crystal; space group; theory; remark; alloy formation enthalpy from the Pm-3m parent compounds SrNiO3 and BaNiO3 [meV/atom]
ordered Ba0.5Sr0.5NiO3; No. 225; PET-OMat-S (machine-learned potential); doubtful: the cell and its end members may not have kept one structure; 11.02